Simulation summary

r²SCAN gives a neutral Se_i center in CsNaSe in #129 (pure-element reservoirs, 24-atom supercell) a formation enthalpy of 0.6 eV.

HSE gives a neutral P_Cu center in K2CuP in #63 (pure-element reservoirs, 32-atom supercell) (remark: doubtful: it includes the strain energy of another functional's geometry) a formation enthalpy of 0.8 eV.

r²SCAN predicts that a neutral V_Nb center in Ta4Nb in #87 (Nb-rich limit, 25-atom supercell) has a formation enthalpy of 3.1 eV.

r²SCAN gives a neutral V_S center in FeCo2S4 in #141 (pure-element reservoirs, 28-atom supercell) (remark: doubtful: the cells may be in different spin or electronic states, so their differences needn't come from the stated change) a formation enthalpy of 0.2 eV.

r²SCAN gives a neutral V_Ga center in lithium tetraiodogallate in #82 (pure-element reservoirs, 48-atom supercell) a formation enthalpy of 3.9 eV.

r²SCAN gives a neutral V_O center (site 6 of 8) in Mg3Cd2Zn3O8 in #156 (pure-element reservoirs, 64-atom supercell) a formation enthalpy of 4.3 eV.

PET-OMAD-S (machine-learned potential) predicts that a neutral V_N center in Ba2La4As3N2 in #139 (pure-element reservoirs, 33-atom supercell) has a formation enthalpy of 2.4 eV.

r²SCAN gives a neutral V_O center (next to 3 Ge and 1 Mg) in Mg2Ge3O8 in #186 (pure-element reservoirs, 26-atom supercell) a formation enthalpy of 5.7 eV.

r²SCAN predicts that a neutral B interstitial in Ca3Zn in Cmcm (24-atom cell, Ca-rich) (remark: doubtful) has a formation enthalpy of 0.8 eV.

r²SCAN predicts that a neutral V_O center (site 3 of 4) in Be2La2O5 in #15 (pure-element reservoirs, 36-atom supercell) has a formation enthalpy of 7.0 eV.

r²SCAN predicts that a neutral V_Ag center in SrY2Ag2Al7 in #12 (pure-element reservoirs, 36-atom supercell) has a formation enthalpy of 1.0 eV.

HSE gives a neutral Zn vacancy (site 2 of 8) in Zn2SeTe in R3m (48-atom cell, from the pure elements) (remark: doubtful: it includes the strain energy of another functional's geometry) a formation enthalpy of 3.8 eV.

mBEEF gives a neutral V_Au center (site 1 of 3) in Ni3Au3InSn5 in #156 (pure-element reservoirs, 36-atom supercell) (remark: doubtful: it includes the strain energy of another functional's geometry) a formation enthalpy of 1.6 eV.

r²SCAN predicts that a neutral Cu_i center in Sr3Rh2Cu in #167 (pure-element reservoirs, 24-atom supercell) has a formation enthalpy of 0.6 eV.

vdW-DF3-opt2 predicts that a neutral Ga_i center in In3Ga2Al2As7 in #1 (pure-element reservoirs, 28-atom supercell) (remark: doubtful: it includes the strain energy of another functional's geometry) has a formation enthalpy of 2.3 eV.

MACE-MPA-0 (machine-learned potential) gives a neutral Ba_Y center in BaYMn4P4 in #123 (pure-element reservoirs, 40-atom supercell) a formation enthalpy of 2.3 eV.

HSE predicts that a neutral V_Se center (site 2 of 5) in Cd8S2Se5Te in #8 (pure-element reservoirs, 32-atom supercell) has a formation enthalpy of 3.0 eV.

MACE-MPA-0 (machine-learned potential) gives a neutral Co_Pt center (site 1 of 5) in VCoPt14 in #123 (pure-element reservoirs, 32-atom supercell) a formation enthalpy of -0.1 eV.

PET-OMat-S (machine-learned potential) predicts that a neutral N vacancy in Sc2VInN in P4/mmm (30-atom cell, from the pure elements) has a formation enthalpy of 4.4 eV.

r²SCAN+rVV10 gives a neutral O vacancy (3-fold site) in LiFePO4 in Cmcm (28-atom cell, from the pure elements) (remark: doubtful: it includes the strain energy of another functional's geometry) a formation enthalpy of 4.9 eV.

MACE-MPA-0 (machine-learned potential) predicts that a neutral V_P center in GaAl3N3P in #38 (pure-element reservoirs, 64-atom supercell) has a formation enthalpy of 0.1 eV.

HSE predicts that a neutral V_Sr center in Sr2PtH4 in #139 (pure-element reservoirs, 35-atom supercell) (remark: doubtful: it includes the strain energy of another functional's geometry) has a formation enthalpy of 5.7 eV.

PET-MAD-S 1.6 (machine-learned potential) predicts that a neutral H_i center in WPtCu in #129 (pure-element reservoirs, 54-atom supercell) has a formation enthalpy of 0.5 eV.

SCAN+rVV10 gives a neutral O_i center in SrPbTeO6 in #149 (pure-element reservoirs, 27-atom supercell) (remark: doubtful: it includes the strain energy of another functional's geometry) a formation enthalpy of 1.3 eV.